{"compound": "LaRh3B2", "space_group": "C2/m", "system": "(20-1) facet", "method": "r2SCAN meta-GGA", "surface energy [J/m²]": 1.31}
{"compound": "Cs2Pt3Pb5", "space_group": "R-3m", "system": "(0001) facet", "method": "DFT (PBE)", "surface energy [J/m²]": 0.03}
{"compound": "RbYS2", "space_group": "P-3m1", "system": "(10-12) facet", "method": "r2SCAN+rVV10", "surface energy [J/m²]": 0.57}
{"compound": "Heusler ScAu2In", "system": "(110) facet", "method": "r2SCAN+rVV10", "surface energy [J/m²]": 1.31}
{"compound": "LuInSe2", "space_group": "R-3m", "system": "(0001) facet, different surface termination", "method": "r2SCAN+rVV10", "remark": "may be polar", "surface energy [J/m²]": 0.66}
{"compound": "La2O2Te", "space_group": "I4/mmm", "system": "(103) surface", "method": "r2SCAN meta-GGA", "surface energy [J/m²]": 0.68}
{"compound": "YRu2Ge2", "space_group": "I4/mmm", "system": "(001) surface", "method": "r2SCAN+rVV10", "surface energy [J/m²]": 1.53}
{"compound": "RbLi2Sb", "space_group": "Fm-3m", "system": "(111) facet, different surface termination", "method": "r2SCAN+rVV10", "remark": "may be polar", "surface energy [J/m²]": 0.44}
{"compound": "ZrCuGa", "space_group": "P63/mmc", "system": "(0001) facet", "method": "r2SCAN meta-GGA", "surface energy [J/m²]": 1.85}
{"compound": "CaAuPb", "space_group": "Pnma", "system": "(100) facet", "method": "r2SCAN meta-GGA", "surface energy [J/m²]": 0.73}
{"compound": "PrMgGe", "space_group": "P4/nmm", "system": "(110) surface", "method": "r2SCAN meta-GGA", "surface energy [J/m²]": 0.99}
{"compound": "AuInCl6", "space_group": "C2", "system": "(11-3) surface", "method": "r2SCAN+rVV10", "surface energy [J/m²]": 0.20}
{"compound": "Cd2Br3", "space_group": "P-3m1", "system": "(11-23) surface", "method": "r2SCAN+rVV10", "remark": "perhaps lowered by a distortion", "surface energy [J/m²]": 0.06}
{"compound": "ThSi2N2", "space_group": "P-3m1", "system": "(01-12) facet", "method": "r2SCAN meta-GGA", "surface energy [J/m²]": 1.36}
{"compound": "MoS3Cl", "space_group": "C2", "system": "(011) facet", "method": "r2SCAN+D4", "surface energy [J/m²]": 0.20}
{"compound": "BaNi12B6", "space_group": "R-3m", "system": "(01-12) facet, NM calculation", "method": "r2SCAN meta-GGA", "surface energy [J/m²]": 2.03}